AmCs8O6 (R-3) was studied in r2SCAN+rVV10 shifted to the HSE06 gap, where its index of refraction at 589 nm for light polarized perpendicular to the c-axis equals 2.14 and its RI at 589 nm (along c) equals 2.06.

CrCaTlCl6 (P-31c) was studied in r2SCAN+U+rVV10 shifted to the HSE06 gap, where its index of refraction at 589 nm for light polarized perpendicular to the c-axis equals 1.90 and its RI at 589 nm (along c) equals 1.91.

Ti2Li3NaO6 (C2/m) was studied in r2SCAN shifted to the HSE06 gap, where its refractive index at 589 nm approximately along c* equals 1.98, its real part of the refractive index for E ∥ b at 589 nm equals 2.11 and its refractive index for 589 nm light polarised at an angle of 6° to the a-axis equals 2.13.

Within r2SCAN shifted to the HSE06 gap + SOC, KPbSbBr6 (P-31c) is found to have an index of refraction at 589 nm for light polarized perpendicular to the c-axis of 2.27 and a RI at 589 nm (along c) of 2.22.

Cr2LuKO8 (P-3m1) was studied in r2SCAN shifted to the HSE06 gap, where its index of refraction at 589 nm for light polarized perpendicular to the c-axis equals 2.01 and its RI at 589 nm (along c) equals 2.03.

Within r2SCAN shifted to the HSE06 gap, Cs2TlTiOF5 (I4mm) is found to have an index of refraction at 589 nm for light polarized perpendicular to the c-axis of 1.67 and a RI at 589 nm (along c) of 1.80.

C18H10N2SSe (Pmn21) was studied in r2SCAN+rVV10 shifted to the HSE06 gap, where its refractive index n_a at 589 nm equals 2.37, its real part of the refractive index for E ∥ b at 589 nm equals 2.27 and its RI at 589 nm (along c) equals 1.85.

CsPbIBr2 (cesium lead iodide dibromide) (P4/mbm) was studied in r2SCAN shifted to the HSE06 gap + SOC, where its index of refraction at 589 nm for light polarized perpendicular to the c-axis equals 2.30 and its RI at 589 nm (along c) equals 2.95.

Within r2SCAN+rVV10 shifted to the HSE06 gap, PrKS2 (R-3m) is found to have an index of refraction at 589 nm for light polarized perpendicular to the c-axis of 2.33 and a RI at 589 nm (along c) of 2.18.

Within r2SCAN shifted to the HSE06 gap, Ba3Si2 (P43212) is found to have an index of refraction at 589 nm for light polarized perpendicular to the c-axis of 4.08 and a RI at 589 nm (along c) of 3.53.

Ru2O5 (C2/m) was studied in r2SCAN shifted to the HSE06 gap, where its n (λ = 589 nm, E nearly ⊥ bc) equals 3.57, its real part of the refractive index for E ∥ b at 589 nm equals 4.17 and its refractive index at 589 nm at 6° to the c axis equals 6.17.

Within r2SCAN shifted to the HSE06 gap, Ag2S (silver sulphide) (Cmcm) is found to have a refractive index n_a at 589 nm of 3.28, a real part of the refractive index for E ∥ b at 589 nm of 3.13 and a RI at 589 nm (along c) of 2.89. In experiments on Ag2S (P21/c), the refractive index is 3.55 (at 589 nm).

BiFe2GaO6 (C2/c) was studied in r2SCAN+U shifted to the HSE06 gap, where its n (λ = 589 nm, E nearly ⊥ bc) equals 2.15, its real part of the refractive index for E ∥ b at 589 nm equals 2.20 and its refractive index at 589 nm at 6° to the c axis equals 2.28.

Within r2SCAN shifted to the HSE06 gap + SOC, PbCPH6Cl3 (Pm) is found to have a refractive index for 589 nm light polarised at an angle of 43° to the a-axis of 2.12, a real part of the refractive index for E ∥ b at 589 nm of 2.20 and a refractive index at 589 nm at 36° to the c axis of 2.22.

GaEu3O6 (Cmc21) was studied in r2SCAN shifted to the HSE06 gap, where its refractive index n_a at 589 nm equals 2.13, its real part of the refractive index for E ∥ b at 589 nm equals 2.07 and its RI at 589 nm (along c) equals 2.14.

Within r2SCAN shifted to the HSE06 gap, Ruddlesden–Popper Zr2Ba3O7 is found to have an index of refraction at 589 nm for light polarized perpendicular to the c-axis of 2.03 and a RI at 589 nm (along c) of 2.06.